First-principles data

r²SCAN+U run on Ba2FeTaO6 (space group Fm-3m), (210) slab finished: γ_surf = 1.3 J/m²
r2SCAN run on MgIr8Ga7 (space group Pm-3m) finished: shear modulus G = 97 GPa, Young's modulus E = 257 GPa
r2SCAN run on ordered CoGe0.5Si0.5 (space group P2_1), (20-1) slab, nonmagnetic calculation finished: γ_surf = 1.8 J/m²
r²SCAN+rVV10 run on AgMg3GaTe5 (space group P2_1) finished: K0 = 42 GPa
revTPSS run on CaMg4Zn (space group P-6m2) finished: density = 2.32 g/cm^3, N(EF) = 0.54 per eV per atom
r2SCAN run on Nb20Co3Pt6Al (space group P2/m) (remark: the magnetic order is undecided) finished: maximum magnetic moment on an individual atom = 1.60 μB, μ0M = 0.00 T, magnitude of the spin polarization at the Fermi level = 0.00 %, ferromagnetic stabilization energy relative to the lowest competing magnetic order = -8 meV per magnetic atom
r2SCAN run on Ni3RhPt2 (space group P2/m) finished: magnetic moment per atom = 0.7 μB per atom
r2SCAN run on CuNi40IrTe32 (space group Pm) finished: shear modulus G = 33 GPa, Young's modulus E = 82 GPa
r²SCAN+U run on Cu3Ge2Nb2O12 (space group C2/m), (10-1) surface finished: γ_surf = 1.5 J/m²
HSE06 run on Na3Si2B6 (space group P-3m1) finished: computed bandgap energy = 1.5 eV
HSEsol run on Ag16Mg7PdSi8Se32 (space group Cm) finished: cell volume per atom = 24 Å³ per atom
r2SCAN run on ordered ScAs0.5P0.5 (space group P6_3/mmc) finished: magnetic moment per atom = 0.0 μB per atom